Calculations on a (100) thin film of Rb₃NiO₂ (~9 Å thick, outermost Rb replaced by K) with HISS yield an electron affinity of 1.23 eV.

With DFT-r2SCAN, we obtain for the (112̄0) LiBaAlF₆ surface (P312, #149) (7.7 Å thin film) an electron affinity of 1.27 eV.

Calculations on a neutral Mg-on-P antisite in a sheet of CaMgP2Se6 (30-atom cell) with DFT-HSE06 (remark: doubtful) yield an electron affinity of 5.88 eV.

Calculations on the (001) BaAs₂P surface (C2/m, #12) (13.5 Å thin film) with HSEsol yield an electron affinity of 3.19 eV.

Calculations on an isolated sheet of Mo₂STe₃ (C2/m, #12) (3 monolayers) with rVV10 (remark: doubtful) yield an electron affinity of 4.46 eV.

Calculations on a (001)-oriented surface of strontium selenate (SrSeO₄) (I4₁/a, #88) (12.1 Å thin film) with HSE03 yield an electron affinity of 2.81 eV.

With DFT-PBEsol, we obtain for the (010) AuGaS₂ surface (Cc, #9) (8.4 Å thin film) an electron affinity of 4.22 eV.

Calculations on the (100) CaBiO₂I surface (I4mm, #107) (8.0 Å thin film) with r2SCAN+D3(BJ) yield an electron affinity of 2.81 eV.

Calculations on the (010) surface of InGaP2 (Cm) (4.0 Å film) with PBEsol+D3(BJ) yield an electron affinity of 3.58 eV.

Calculations on the (112̄0) Hg₂Zn₂SeTe₃ surface (P3m1, #156) (6.6 Å thin film) with DFT-HSE06 yield an electron affinity of 3.73 eV.

Calculations on the (100) In₂GaAsSb₂ surface (I4̄m2, #119) (8.8 Å thin film) with DFT-HSE06 yield an electron affinity of 3.72 eV.

With SG4, we obtain for the (101̄0) FrRb₂Br₃ surface (P3̄m1, #164) (8.6 Å thin film) an electron affinity of 1.73 eV.